First-principles data

We ran r2SCAN+rVV10 with HSE06 band edges on a La-site vacancy (V<sub>La</sub>) in rock-salt lanthanum phosphide (Fm-3m) (growth conditions most conducive to defect formation) (remark: further charges may be stable) and found that its defect formation energy at mid-gap is 3.90 eV.